First-principles data

clean aluminum (111) surface, ordered monolayer of the amine C6H7N (R-NH2 → RNH2*, R = phenyl), 3.63 molecules per nm², 1 per cell / rev-vdW-DF2 (remark: this kind of calculation missed its lab check; such changes were mostly too negative; a thicker slab binds a little more weakly) / ΔΦ: -1.78 eV
bare tetragonal SrTiO3(001), SrO-ended, ordered monolayer of the thiol C12H26S (R-SH → RS* + H*, R = dodecyl, H* on a surface anion), 3.3 molecules per nm², 1 per cell / BEEF-vdW on rev-vdW-DF2 geometries (remark: this kind of calculation missed its lab check; such changes were mostly too negative) / change in work function after coating, taken as the vacuum-level step with band bending neglected: 2.52 eV
hydroxylated wurtzite ZnO(0001), with 5.6 bridging OH per nm², ordered monolayer of the aminosilane C10H17NSi (O-H* + R-SiMe2(NMe2) → O-SiMe2R* + HNMe2, R = phenyl), 2.77 molecules per nm², 2 per cell / r2SCAN+rVV10 on rev-vdW-DF2 geometries (remark: this kind of calculation missed its lab check; the polar slab has an unscreened field; such changes were mostly too negative; includes a rearrangement of the surface) / change in work function after coating, taken as the vacuum-level step with band bending neglected: 1.26 eV
clean rhodium (111) surface, ordered monolayer of the thiol C10H5F17S (R-SH → RS* + ½ H2, R = 1H,1H,2H,2H-perfluorodecyl), 3.22 molecules per nm², 2 per cell / r2SCAN+rVV10 on rev-vdW-DF2 geometries (remark: this kind of calculation missed its lab check; such changes were mostly too negative) / ΔΦ: -0.06 eV
clean tantalum (110) surface, ordered monolayer of the alcohol C8H18O (R-OH → RO* + ½ H2, R = octyl), 3.72 molecules per nm², 2 per cell / BEEF-vdW on rev-vdW-DF2 geometries (remark: this kind of calculation missed its lab check; such changes were mostly too negative) / ΔΦ: -1.99 eV
bare rutile SnO2(110), ordered monolayer of the thiol C6H5F9S (R-SH → RS* + H*, R = 1H,1H,2H,2H-perfluorohexyl, H* on a surface anion), 3.11 molecules per nm², 2 per cell / r2SCAN+rVV10 on rev-vdW-DF2 geometries (remark: this kind of calculation missed its lab check; sensitive to the slab's thickness; such changes were mostly too negative) / change in work function after coating, taken as the vacuum-level step with band bending neglected: 0.09 eV
pristine (10-10) face of AlN, ordered monolayer of the carboxylic acid C12H25NO2 (R-COOH → RCOO* + H*, R = 11-aminoundecyl, H* on a surface anion), 3.24 molecules per nm², 1 per cell / r2SCAN+rVV10 on rev-vdW-DF2 geometries (remark: this kind of calculation missed its lab check; such changes were mostly too negative) / change in work function after coating, taken as the vacuum-level step with band bending neglected: -2.26 eV
bare rutile TiO2(110), ordered monolayer of the alcohol C4H10O (R-OH → RO* + H*, R = butyl, H* on a surface anion), 3.49 molecules per nm², 2 per cell / optB88-vdW on rev-vdW-DF2 geometries (remark: this kind of calculation missed its lab check; sensitive to the slab's thickness; such changes were mostly too negative; protons moved, so the layer isn't quite the equation's product) / change in work function after coating, taken as the vacuum-level step with band bending neglected: -1.63 eV
bare RuAl(110), ordered monolayer of the sulfonic acid C10H5F17O3S (R-SO3H → RSO3* + ½ H2, R = 1H,1H,2H,2H-perfluorodecyl), 2.66 molecules per nm², 1 per cell / rev-vdW-DF2 (remark: this kind of calculation missed its lab check; r2SCAN+rVV10's magnetism here may be an artefact; such changes were mostly too negative) / ΔΦ: -0.39 eV
bare Ni(111), ordered monolayer of the carboxylic acid C12H24O3 (R-COOH → RCOO* + ½ H2, R = 11-hydroxyundecyl), 3.85 molecules per nm², 1 per cell / optB88-vdW on rev-vdW-DF2 geometries (remark: this kind of calculation missed its lab check; such changes were mostly too negative; noisy by about 0.05 eV) / ΔΦ: -0.76 eV
bare Ir(111), ordered monolayer of the amine C18H39N (R-NH2 → RNH2*, R = octadecyl), 3.93 molecules per nm², 1 per cell / BEEF-vdW on rev-vdW-DF2 geometries (remark: this kind of calculation missed its lab check; such changes were mostly too negative) / ΔΦ: -3.05 eV
pristine (100) face of TiN, ordered monolayer of the carboxylic acid C12H25NO2 (R-COOH → RCOO* + ½ H2, R = 11-aminoundecyl), 3.2 molecules per nm², 2 per cell / rev-vdW-DF2 (remark: this kind of calculation missed its lab check; such changes were mostly too negative) / ΔΦ: 0.31 eV
clean cobalt (0001) surface, ordered monolayer of the carboxylic acid C13H23F3O2 (R-COOH → RCOO* + ½ H2, R = 12,12,12-trifluorododecyl), 4.76 molecules per nm², 1 per cell / optB88-vdW on rev-vdW-DF2 geometries (remark: this kind of calculation missed its lab check; such changes were mostly too negative; noisy by about 0.05 eV) / ΔΦ: 0.04 eV